Computed values

crystal; system; functional; remark; result
amorphous InGaZnO4; O atom (neighbours Ga at 1.79 Å (which has 4 O), In at 2.02 Å (5 O)), defect-free, quenched sample 8, 1 eV broadening, energy scale calibrated to ZnO's measured peak; r2SCAN with a full core hole; "not checked against measurements; a learned potential made the glass"; "peak cross-section of the O K-edge absorption (1st of 3 peaks) 0.85 Mb; peak cross-section of the O K-edge absorption (2nd of 3 peaks) 1.00 Mb; peak cross-section of the O K-edge absorption (3rd of 3 peaks) 0.48 Mb"
amorphous In-Ga oxide (In:Ga = 3:1); O atom (neighbours Ga at 1.88 Å (which has 4 O), In at 2.06 Å (6 O), In at 2.10 Å (5 O)), defect-free, quenched sample 4, 1 eV broadening, energy scale calibrated to ZnO's measured peak; r2SCAN with a full core hole; "not checked against measurements; a learned potential made the glass"; "peak cross-section of the O K-edge absorption (1st of 2 peaks) 1.04 Mb; peak cross-section of the O K-edge absorption (2nd of 2 peaks) 0.83 Mb"